Pt3Pd3Ag3InGa2 (Cmm2); HSE06; computed bandgap: 0.00 eV
H5I2N (Imm2); r²SCAN+D3(BJ) (remark: without LO-TO splitting); maximum zone-center phonon frequency (no LO-TO splitting): 3262 cm⁻¹
Zr2CO (P4mm); vdW-DF2; density of states within about 0.4 eV of the Fermi energy: 0.356 states/eV per atom
ZnTe (Pnma); PBEsol (remark: doubtful: the cell may not be fully relaxed); density: 4.979 g/cm³; average nearest-neighbor distance: 2.596 Å; unit cell dimension a: 7.919 Å; b: 4.370 Å; lattice parameter c: 7.439 Å; average of the 4 shortest interatomic distances from the Zn site: 2.642 Å [measured: ZnTe (F-43m): density = 5.51 g/cm³ (300 K)]